We ran r2SCAN+rVV10 on PtPdPbO₆ (#146) and found that its magnetic moment is 0.00 μB/atom.
When Pb₂FeC₆N₆ (#147) is calculated with r2SCAN, the magnetic moment is 0.00 μB/atom.
We ran PBE on BiRhSm (#62) (remark: 4f moments left out) and found that its magnetic moment is 0.00 μB/atom.
We ran r2SCAN on V₂NaRbO₆ (#81) and found that its magnetic moment is 0.00 μB/atom.
When N₂O₃ (#11) is calculated with r2SCAN+D4, the magnetic moment is 0.00 μB/atom.
When CsB₂F₇ (#2) is calculated with r2SCAN0, the magnetic moment is 0.00 μB/atom.
We ran r2SCAN+U on FeLi₄Cl₆F (#216) and found that its magnetic moment is 0.00 μB/atom.
When Pb₂BaF₆ (#164) is calculated with PBE0, the magnetic moment is 0.00 μB/atom.